DFT results

Q: What does LDA give for hexagonal GaInO3?
A: The shear modulus is 81 GPa and the Young's modulus is 215 GPa.

Task: estimate the r²SCAN+rVV10 result for tetragonal Mg2Ge3As2Te [#115].
Answer: shear modulus 22 GPa and Young's modulus 59 GPa

Q: What does r2SCAN give for Be2GaPN4 [I-42m]?
A: The shear modulus is 172 GPa and the Young's modulus is 412 GPa.

Task: estimate the r2SCAN result for Sr2TaO4Cl [Pbcm].
Answer: shear modulus 27 GPa and Young's modulus 69 GPa

Q: What does r2SCAN give for Nd2MgNi2 [P4/mbm]?
A: The shear modulus is 25 GPa and the Young's modulus is 67 GPa.

Task: estimate the r²SCAN+D4 result for trigonal W7TiSe8S8 [#156].
Answer: shear modulus 34 GPa and Young's modulus 84 GPa

Task: estimate the r2SCAN result for triclinic Mo2Ga3La3O12 [#1].
Answer: shear modulus 49 GPa and Young's modulus 127 GPa

Q: What does r2SCAN give for trigonal Th2Sc3CsSe6 [#164]?
A: The shear modulus is 35 GPa and the Young's modulus is 91 GPa.